Simulation summary

| crystal | case | method | remark | result |
|---|---|---|---|---|
| reaction of HCl with Ti(OH)3(NH2) in water to give NH3 and TiCl(OH)3 | in pure water, 1 M undissociated molecules, continuum solvation only | r²SCAN-D4/SMD//B3LYP-D4 | checked against only a few measurements | Gibbs energy of reaction at 25 °C -55.4 kJ/mol |
| the aqueous reaction HBr + Sn(OH)2(CH3)(OSn(OH)2(CH3)) → SnBr(OH)2(CH3) + Sn(OH)3(CH3) | undissociated molecules at 1 mol/L in pure water, no explicit solvent | ωB97M-V/SMD//B3LYP-D4 | checked against only a few measurements | Gibbs energy of reaction at 25 °C -83.9 kJ/mol; electronic energy of reaction -66.3 kJ/mol |